{"formula": "Sr2LaIrO6", "sg": "R-3", "case": "at 300 K", "xc": "DFT (r2SCAN)", "50% quantile of the κ_L-weighted phonon frequency distribution [1/cm]": 56, "90% quantile of the κ_L-weighted phonon frequency distribution [1/cm]": 269}
{"formula": "MnPd2O6", "sg": "P-31m", "case": "at 600 K", "xc": "r2SCAN+rVV10", "50% quantile of the κ_L-weighted phonon frequency distribution [1/cm]": 120, "90% quantile of the κ_L-weighted phonon frequency distribution [1/cm]": 244}
{"formula": "K2Hf3OF12", "sg": "R-3m", "case": "at 600 kelvin", "xc": "DFT (r2SCAN)", "50% quantile of the κ_L-weighted phonon frequency distribution [1/cm]": 54, "90% quantile of the κ_L-weighted phonon frequency distribution [1/cm]": 152}
{"formula": "SrPtSbO6", "sg": "P312", "case": "at 300 kelvin", "xc": "DFT (r2SCAN)", "50% quantile of the κ_L-weighted phonon frequency distribution [1/cm]": 61, "90% quantile of the κ_L-weighted phonon frequency distribution [1/cm]": 134}
{"formula": "strontium magnesium titanium nitride (SrMg3TiN4)", "sg": "Cm", "case": "at 600 kelvin", "xc": "DFT (r2SCAN)", "50% quantile of the κ_L-weighted phonon frequency distribution [1/cm]": 97, "90% quantile of the κ_L-weighted phonon frequency distribution [1/cm]": 356}
{"formula": "silver bismuth cadmium oxide (Ag3BiCd2O6)", "sg": "C2/m", "case": "at 300 kelvin", "xc": "DFT (r2SCAN)", "50% quantile of the κ_L-weighted phonon frequency distribution [1/cm]": 27, "90% quantile of the κ_L-weighted phonon frequency distribution [1/cm]": 140}
{"formula": "Li3Sr2C6O6N6F", "sg": "P63/m", "case": "at 300 kelvin", "xc": "DFT (r2SCAN)", "50% quantile of the κ_L-weighted phonon frequency distribution [1/cm]": 72, "90% quantile of the κ_L-weighted phonon frequency distribution [1/cm]": 161}
{"formula": "orthorhombic strontium tin oxide", "sg": "Pnma", "case": "at 300 kelvin", "xc": "DFT (r2SCAN)", "50% quantile of the κ_L-weighted phonon frequency distribution [1/cm]": 68, "90% quantile of the κ_L-weighted phonon frequency distribution [1/cm]": 295}
{"formula": "potassium thallium oxide (KTlO)", "sg": "C2/m", "case": "at 300 kelvin", "xc": "r2SCAN+rVV10", "50% quantile of the κ_L-weighted phonon frequency distribution [1/cm]": 31, "90% quantile of the κ_L-weighted phonon frequency distribution [1/cm]": 103}
{"formula": "Ag3NbSe2S2", "sg": "Cmm2", "case": "at 300 kelvin", "xc": "r2SCAN+rVV10", "50% quantile of the κ_L-weighted phonon frequency distribution [1/cm]": 20, "90% quantile of the κ_L-weighted phonon frequency distribution [1/cm]": 48}
{"formula": "zinc gallium aluminum selenide (ZnGaAlSe4)", "sg": "I-4", "case": "at 300 kelvin", "xc": "DFT (r2SCAN)", "50% quantile of the κ_L-weighted phonon frequency distribution [1/cm]": 40, "90% quantile of the κ_L-weighted phonon frequency distribution [1/cm]": 75}
{"formula": "hafnium tin sulfide (HfSnS4)", "sg": "P2/m", "case": "at 300 kelvin", "xc": "r2SCAN+rVV10", "50% quantile of the κ_L-weighted phonon frequency distribution [1/cm]": 36, "90% quantile of the κ_L-weighted phonon frequency distribution [1/cm]": 108}
{"formula": "Ca6Se5", "sg": "C2/m", "case": "at 600 K", "xc": "r2SCAN+rVV10", "50% quantile of the κ_L-weighted phonon frequency distribution [1/cm]": 58, "90% quantile of the κ_L-weighted phonon frequency distribution [1/cm]": 118}
{"formula": "Cu2NiSiS4", "sg": "Fmm2", "case": "at 600 kelvin", "xc": "DFT (r2SCAN)", "50% quantile of the κ_L-weighted phonon frequency distribution [1/cm]": 44, "90% quantile of the κ_L-weighted phonon frequency distribution [1/cm]": 82}
{"formula": "SmZnPO", "sg": "R-3m", "case": "at 600 K", "xc": "DFT (r2SCAN)", "50% quantile of the κ_L-weighted phonon frequency distribution [1/cm]": 51, "90% quantile of the κ_L-weighted phonon frequency distribution [1/cm]": 121}
{"formula": "Cu2Mg7O9", "sg": "P-1", "case": "at 300 K", "xc": "DFT (r2SCAN)", "50% quantile of the κ_L-weighted phonon frequency distribution [1/cm]": 99, "90% quantile of the κ_L-weighted phonon frequency distribution [1/cm]": 326}
{"formula": "calcium magnesium copper arsenide (Ca3Mg2Cu2As4)", "sg": "P-3m1", "case": "at 600 kelvin", "xc": "DFT (r2SCAN)", "50% quantile of the κ_L-weighted phonon frequency distribution [1/cm]": 66, "90% quantile of the κ_L-weighted phonon frequency distribution [1/cm]": 130}
{"formula": "bismuth chromium tungsten oxide (BiCrWO6)", "sg": "P42nm", "case": "at 300 kelvin", "xc": "r2SCAN+U", "50% quantile of the κ_L-weighted phonon frequency distribution [1/cm]": 57, "90% quantile of the κ_L-weighted phonon frequency distribution [1/cm]": 321}
{"formula": "Ga4Sb3As", "sg": "I-42m", "case": "at 600 K", "xc": "r2SCAN+rVV10", "50% quantile of the κ_L-weighted phonon frequency distribution [1/cm]": 41, "90% quantile of the κ_L-weighted phonon frequency distribution [1/cm]": 96}
{"formula": "vanadium cobalt arsenide (VCoAs)", "sg": "Pnma", "case": "at 600 kelvin", "xc": "DFT (r2SCAN)", "50% quantile of the κ_L-weighted phonon frequency distribution [1/cm]": 100, "90% quantile of the κ_L-weighted phonon frequency distribution [1/cm]": 208}
{"formula": "Cu2MgSiSe3S", "sg": "Cm", "case": "at 300 kelvin", "xc": "DFT (r2SCAN)", "50% quantile of the κ_L-weighted phonon frequency distribution [1/cm]": 31, "90% quantile of the κ_L-weighted phonon frequency distribution [1/cm]": 68}
{"formula": "ScPSe2S2", "sg": "P-1", "case": "at 300 kelvin", "xc": "r2SCAN+rVV10", "50% quantile of the κ_L-weighted phonon frequency distribution [1/cm]": 33, "90% quantile of the κ_L-weighted phonon frequency distribution [1/cm]": 87}
{"formula": "calcium difluoride", "sg": "Fm-3m", "case": "at 600 kelvin", "xc": "DFT (r2SCAN)", "50% quantile of the κ_L-weighted phonon frequency distribution [1/cm]": 134, "90% quantile of the κ_L-weighted phonon frequency distribution [1/cm]": 275}
{"formula": "α-yttrium sulfofluoride", "case": "at 600 kelvin", "xc": "DFT (r2SCAN)", "50% quantile of the κ_L-weighted phonon frequency distribution [1/cm]": 90, "90% quantile of the κ_L-weighted phonon frequency distribution [1/cm]": 245}